Crystal, Case, Method, Result
substitutional P (on Ti) at the (131) twin interface in Strukturbericht C54 TiSi2, "1.37 solutes/nm², a < b < c setting", DFT-r2SCAN, "nearest-neighbour P–Si spacing (minimum) 2.43 Å; nearest-neighbour P–Ti spacing (minimum) 2.47 Å; Bader partial charge on the P solute -1.14 e; grain boundary expansion relative to the clean boundary, measured along the boundary normal 0.00 Å"
P-substituted (112)[1-10] STGB (Mo site) of C11b MoSi2, solute concentration per unit boundary area: 1.22 nm⁻², DFT-r2SCAN, "nearest-neighbour P–Si spacing (minimum) 2.41 Å; nearest-neighbour P–Mo spacing (minimum) 2.46 Å; grain boundary expansion relative to the clean boundary, measured along the boundary normal 0.08 Å"
P substituting for Ni at the (011) twin boundary in MnP-type NiSi, 1.51 solute atoms per nm², DFT-r2SCAN, "nearest-neighbour P–Si spacing (minimum) 2.26 Å; nearest-neighbour P–Ni spacing (minimum) 2.38 Å; Bader partial charge on the P solute -1.45 e; grain boundary expansion relative to the clean boundary, measured along the boundary normal 0.12 Å"